Simulation summary

compound  symmetry  case  theory  remark  result
Mg$_3$ZnO$_4$  Pm-3m, no. 221  -  r²SCAN  -  highest zone-centre vibration of the computed cell 532.2 cm⁻¹; energy of mixing from MgO and ZnO in the Fm-3m structure -3.340 meV/atom
Mg$_3$ZnSnSiO$_8$  R3m, no. 160  -  r2SCAN+D3(BJ)-ATM  -  highest zone-centre vibration of the computed cell 805.9 cm⁻¹; energy of mixing from Mg4SnSiO8 and Zn4SnSiO8 in the F-43m structure -2.445 meV/atom
MoNiAl$_4$  I4/mmm, no. 139  -  r²SCAN  -  highest zone-centre vibration of the computed cell 425.5 cm⁻¹
GaAlPSb  P3m1  -  PET-MAD-S 1.6+D3(BJ) (machine-learned potential)  -  highest zone-centre vibration of the computed cell 379.9 cm⁻¹
CaY$_2$Se$_4$  P2/m, no. 10  -  r²SCAN  -  highest zone-centre vibration of the computed cell 234.7 cm⁻¹
Cs$_2$PdHgI$_5$Cl  Fmm2, no. 42  -  GGA-PBE  -  highest zone-centre vibration of the computed cell 258.8 cm⁻¹
InBiGaAlSb$_4$  I-4, no. 82  -  PET-MAD-S 1.6 (machine-learned potential)  -  highest zone-centre vibration of the computed cell 278.7 cm⁻¹
B3 AlSb  -  -  GGA-PBEsol  -  highest zone-centre vibration of the computed cell 336.0 cm⁻¹
MoSeTe  -  sheet  PET-MAD-S 1.6 (machine-learned potential)  -  highest zone-centre vibration of the computed cell 313.8 cm⁻¹
AuHgTeI  Pmma, no. 51  -  PET-OMAD-S (machine-learned potential)  -  highest zone-centre vibration of the computed cell 186.3 cm⁻¹
BaCaZrHfO6  F-43m  -  GGA-PBEsol  -  highest zone-centre vibration of the computed cell 850.8 cm⁻¹
KAgIn$_2$Se$_4$  I-4, no. 82  -  MACE-MPA-0 (machine-learned potential)  -  highest zone-centre vibration of the computed cell 199.1 cm⁻¹
Ga$_5$Al$_3$N$_3$Sb$_5$  P3m1, no. 156  -  SevenNet-0 (machine-learned potential)  doubtful: it relaxed to a cell whose proportions differ from the given one's by over 8%  highest zone-centre vibration of the computed cell 613.6 cm⁻¹
Si$_2$SnGe  P-4m2, no. 115  -  GGA-PBEsol  -  highest zone-centre vibration of the computed cell 375.0 cm⁻¹; energy of mixing from SiSn and SiGe in the F-43m structure 34.20 meV/atom
Ta$_2$Ti$_2$PN$_3$  I4/mmm, no. 139  -  SevenNet-0 (machine-learned potential)  -  highest zone-centre vibration of the computed cell 549.8 cm⁻¹
MoWO$_6$  P4mm, no. 99  -  GGA-PBE  -  highest zone-centre vibration of the computed cell 985.1 cm⁻¹
Ba$_2$SrCaTi$_4$O$_{12}$  Imm2, no. 44  -  MACE-MPA-0 (machine-learned potential)  -  highest zone-centre vibration of the computed cell 808.1 cm⁻¹
Sc$_2$O$_2$Se  I4/mmm, no. 139  -  r²SCAN  -  highest zone-centre vibration of the computed cell 689.0 cm⁻¹
MgZn$_3$O$_4$  Pm-3m, no. 221  -  GGA-PBEsol  -  highest zone-centre vibration of the computed cell 474.7 cm⁻¹; energy of mixing from MgO and ZnO in the Fm-3m structure -6.229 meV/atom
zinc-blende InSb  -  -  PET-MAD-S 1.6 (machine-learned potential)  -  highest zone-centre vibration of the computed cell 175.2 cm⁻¹
YScAl$_3$N$_5$  Imm2, no. 44  -  SevenNet-l3i5+D3(BJ) (machine-learned potential)  -  highest zone-centre vibration of the computed cell 786.7 cm⁻¹
CsRbLi$_4$I$_6$  C2/m, no. 12  -  MACE-MPA-0 (machine-learned potential)  -  highest zone-centre vibration of the computed cell 273.7 cm⁻¹
B3 AlP  -  -  GGA-PBEsol  -  highest zone-centre vibration of the computed cell 433.9 cm⁻¹
CsRbClBr  P4/mmm  -  LDA  -  highest zone-centre vibration of the computed cell 127.3 cm⁻¹
Sr2Cl3I  P-6m2  -  PET-OMAD-S (machine-learned potential)  -  highest zone-centre vibration of the computed cell 261.4 cm⁻¹
AlN  -  sheet  r²SCAN  -  highest zone-centre vibration of the computed cell 938.1 cm⁻¹
TaNbV$_2$O$_{10}$  Pm, no. 6  -  MACE-MPA-0 (machine-learned potential)  doubtful: it relaxed to a cell whose proportions differ from the given one's by over 8%  highest zone-centre vibration of the computed cell 921.4 cm⁻¹
CuAu-ordered InGaSb$_2$  -  -  r²SCAN  -  highest zone-centre vibration of the computed cell 200.1 cm⁻¹; energy of mixing from InSb and GaSb in the F-43m structure 18.83 meV/atom
InBiBr6  -  sheet  PET-OMAD-S (machine-learned potential)  -  highest zone-centre vibration of the computed cell 198.5 cm⁻¹
Cd$_4$Te$_3$Se  P-43m, no. 215  -  bond-order (force field)  -  highest zone-centre vibration of the computed cell 204.4 cm⁻¹; energy of mixing from CdSe and CdTe in the F-43m structure 9.449 meV/atom
InGaN2  P-4m2  -  RPBE  -  highest zone-centre vibration of the computed cell 568.1 cm⁻¹
Ge$_2$CSi$_7$  Cm, no. 8  -  GGA-PBE  -  highest zone-centre vibration of the computed cell 708.4 cm⁻¹; energy of mixing from Ge3Si7 and C3Si7 in the Imm2 structure 88.77 meV/atom